Calculated properties

MgAgGa [No. 62], (210)-oriented surface by DFT-r2SCAN → surface energy γ 0.74 J/m²
GdTaO3 [No. 4] by DFT-r2SCAN → crystallographic density D_x 9.91 g cm⁻³, ΔE vs. competing phases 49 meV/atom, atomisation energy per atom 7.34 eV atom⁻¹
ZrO(SeO3) [P21/m] by r²SCAN+D4 → net magnetic moment μ 0.00 Bohr magnetons per atom
TlCuIn2Te4 [No. 82] by DFT-r2SCAN → V/N 36.5 Å³/atom
TlYTe4 [P4/mcc] by r²SCAN+rVV10 → heat of formation -0.84 eV atom⁻¹
BiCuOSe [No. 129] by strained cells' levels (r²SCAN, without spin-orbit coupling) → valence-band deformation potential 1.3 eV
SiB2O5 [No. 20] by DFT-r2SCAN → shear modulus μ 19 GPa, elastic modulus 45 GPa
La2YGa2Al3O12 [I41/acd], temperature: 300, mass of: Y, mass: 138.9 by Boltzmann equation in r²SCAN, with Y's mass set to 138.9 → coherence fraction κ_C/(κ_P + κ_C) at 300 K from r2SCAN BTE calculations with one element's mass modified 11.88 %, relative weight of four-phonon processes in the scattering of heat-conducting phonons at 300 K after changing the mass of one atomic species (r2SCAN Boltzmann transport) 4.4 %, mean free path above which phonons carry half of the heat at 300 K (Boltzmann transport equation, r²SCAN, altered mass for one element) 168.4 nm, lattice thermal conductivity along the a axis at 300 K from the Boltzmann transport equation in r2SCAN with the atomic mass of one element changed 6.11 W/mK, b-axis lattice thermal conductivity at 300 K (BTE, r2SCAN) with the atomic mass of one element changed 6.11 W/mK, c-axis lattice thermal conductivity at 300 K from the Boltzmann transport equation in r2SCAN with the atomic mass of one element altered 7.20 W/mK